- hydroxylated anatase TiO2 (001) facet with 4.7 singly coordinated OH groups per nm², O atom (in C6H18N3O3Ti; bonded to 2 O) of the adsorbed product of the step O-Ti(NMe2)3* + O3 → O-Ti(NMe2)2(NMeCH2-OOOH)* (earlier: Ti(NMe2)4 binds at O-H and loses NMe2 as HNMe2), coverage 0.78 × 10¹⁴ cm⁻²: r2SCAN ΔSCF on r2SCAN+rVV10 geometries (remark: not checked against measurements; the real surface's full reconstruction is left out; the product may have lower forms) initial-state part of the O 1s shift (relative to O bonded to 2 O in gaseous O3) -4.27 eV
- w-AlN, Ti_Al-Li_Al pair, charge +1, spin 1, about C1 symmetry, nucleus: Li with 4 N at 1.91 to 2.28 Å, part of the defect, 2.16 Å from the atom with the most spin: DFT-HSE06 (remark: the ground state is unsure) isotropic ⁷Li hyperfine coupling a -3.07 MHz, axial ⁷Li hyperfine coupling b (A∥ = a + 2b) -1.67 MHz, quadrupole coupling eQVzz/h of ⁷Li 0.36 MHz, field-gradient asymmetry η 0.46, net spin on the atom (in its Voronoi cell) 0.073 electrons, net s spin on the atom (in its PAW sphere) -0.001 electrons
- monoclinic ZrO2 (P21/c), La on Zr's site next to a vacancy of O, charge +1, on the O site with 3 Zr at 2.05 to 2.16 Å, atom: O with 4 Zr at 2.12 to 2.41 Å, 2.2 Å from the defect: r2SCAN ΔSCF (remark: such values missed their lab check) core-level O 1s binding-energy shift (relative to the same site in the perfect crystal) 0.66 eV, core-level O 1s binding-energy shift (relative to the mean over O's sites in the perfect crystal) 0.88 eV, initial-state part of the O 1s shift (relative to the same site in the perfect crystal) 0.71 eV, final-state (screening) part of the O 1s shift (relative to the same site in the perfect crystal) -0.05 eV
- 1T-HfS2 (P-3m1), interstitial N: r2SCAN+rVV10 (remark: the spin is unsure; a lower state may be missing) unpaired electrons (charge +1) 0.0, unpaired electrons (charge 0) 1, unpaired electrons (charge -1) 0.0, local moment on the N atom (charge 0, in its PAW sphere) 0.14 μB
- MgO (Fm-3m), Sc_Mg-B_Mg pair, charge +1, Cs symmetry, local vibrational mode: the highest of 3: DFT-r2SCAN (remark: its lab check passed, but had no case like this) isotope shift of the harmonic wavenumber (¹⁰B in place of ¹¹B at the defect's B) 26.3 cm-1
- ligand dissociation step Al(N(CH3)2)Cl_ads → AlCl_ads + N(CH3)2_ads on the Al-terminated Ni2Al3(10-11) slab: RPBE//rev-vdW-DF2 (remark: this method puts whole depositions too far uphill) reaction energy (each species adsorbed separately) -0.45 eV
- zinc-blende GaP, point defect Zr_Ga, total magnetic moment 0 μB for q = +1 and 1 μB for q = 0: DFT-r2SCAN (remark: such values missed their lab check) emission width at 0 K (electron capture at charge +1) 0.12 eV, emission width at 0 K (hole capture at charge 0) 0.12 eV
- perovskite CaTiO3 with 1 In for Ti and 1 Nb for Ti in 8 formula units, lowest arrangement found, stress-free, space group P1, pseudocubic axes a ≤ b ≤ c: DFT-PBEsol (remark: not checked against measurements; the cell is polar, so this may be a frozen ferroelectric's response; includes local shifts around the defects) ionic polarization from formal charges 10.7 μC/cm²
- Al0.25Ga0.75N capped with Si3N4 on its polar surfaces, added Se atom (bonded to 2 Si at 2.29 to 2.30 Å and 1 Al at 2.38 Å; 1.4 Å into the amorphous Si3N4 from the interface at the metal face (0001) of Al0.25Ga0.75N) at an N dangling bond (backed by two Si and one Al) with Se in place of the N (charge +2; 1.4 Å into the amorphous Si3N4 from the interface at the metal face (0001) of Al0.25Ga0.75N) in a stack: PBEsol ΔSCF on HSE06 geometries (remark: atoms' shifts narrowly missed their lab check; one small model of the interface; includes a wider rearrangement of the stack; its carriers may lie in a trap of the stack's own; a bond of the stack has broken) difference of the Se 3d binding energy from that of gaseous H2Se (the solid's counted from the valence band maximum of Al0.25Ga0.75N, and the gas's from the vacuum level) -8.49 eV
- Ni3Al (Pm-3m), randomly placed Al atoms on Ni sites, 12.0 per 100 lattice sites, or 16% of the Ni sites, begun with parallel moments: LDA on PBEsol geometries (remark: any ferromagnetism of this host is weak, and may not be real) density of states at the Fermi level 0.42 states/(eV atom)
- WF6 on a suspended single layer of MoSe2, 0.66 intact molecules per nm²: HSE06-D3//r2SCAN+rVV10 (remark: not checked against measurements) adsorption energy (negative if bound) -0.45 eV
- Al3Ti (I4/mmm), isolated [110] nanowire with a diameter of 0.94 nm, made, Al3Ti-type (D022), 24 atoms per axial period, composition Al18Ti6: DFT-r2SCAN (remark: magnetic here, unlike the bulk, perhaps spuriously; another spin state competes) density of states at the Fermi level 0.270 states/(eV atom)